Computed values

MACE-MPA-0 (machine-learned potential) gives Ce2YLuO6 in Pm a K_0 of 120 GPa.
WC gives CuPt-ordered In0.5Ga0.5Sb in R3m (remark: doubtful) a θ_D from the mean sound velocity of 214.5 K.
RPBE predicts that Ni4Si3Ge in Pm has an electronic density of states near the Fermi level (within about 0.2 eV) of 0.302 states/eV per atom.
DFT-PBE predicts that Ru5Cu2Al3 in P2/m (at 20 GPa) has a calculated energy gap of 0.00 eV.